Calculated properties

Compound	System	Functional	Remark	Result
a stack of α-In2Se3 (fourfold side up), α-In2Se3 (fourfold side down) and α-In2Se3 (fourfold side down) (bottom to top) in AcBbA BaAcB AbBcA stacking	sites lettered from the bottom, anions in capitals	r2SCAN+rVV10	not checked against measurements; rough, as the gap is nearly or fully closed	valence band maximum relative to the vacuum above (at 0.30 of the way from Γ to M) -6.707 eV; share of the valence band maximum on layer 1 from the bottom 0.00 %; share of the valence band maximum on layer 2 from the bottom 0.00 %; share of the valence band maximum on layer 3 from the bottom 100 %; conduction band minimum relative to the vacuum above (at Γ) -6.689 eV; share of the conduction band minimum on layer 1 from the bottom 42 %
amorphous In-Ga-Zn oxide (In:Ga:Zn = 1:3:2)	O atom (neighbours Ga at 1.84 Å (which has 4 O), In at 2.03 Å (5 O), Zn at 2.13 Å (5 O); 2.58 Å from the defect) at interstitial H (charge -1; as H on metal; nearest metals Zn at 1.7 Å, In at 1.8 Å, Ga at 2.8 Å, In at 3.2 Å and Zn at 3.2 Å)	r2SCAN ΔSCF	not checked against measurements; a learned potential made the glass; the structure isn't a minimum in HSE06; usually not the lowest form at this charge; without the cell's charged background, about 0.2 eV higher per unit of positive charge	core-level O 1s binding-energy shift (relative to its element's mean in the defect-free film) -0.31 eV